Calculated properties

Formula  Symmetry  Case  Functional  Result
AlB2-type NbB2  P6/mmm  +3.6% biaxial strain in the (10-10) plane  PBEsol  electronic density of states near the Fermi level (within about 0.2 eV) 0.377 states/eV per atom; Fermi-surface average of vF 7.611 10⁵ m/s; strain energy per atom 44.04 meV atom⁻¹; average in-plane stress (σxx + σyy)/2 (tensile > 0) 20.42 GPa
AgPtIr₂Mo₄  No. 25  +2.25% biaxial strain parallel to (001)  SCAN  electronic density of states near the Fermi level (within about 0.2 eV) 0.553 states/eV per atom
Ag₅Si  No. 38  +3% [100] uniaxial strain  SOGGA  electronic density of states near the Fermi level (within about 0.2 eV) 0.309 states/eV per atom
bcc Hf  -  -  PBEsol  electronic density of states near the Fermi level (within about 0.2 eV) 1.784 states/eV per atom; Fermi-surface average of vF 4.172 10⁵ m/s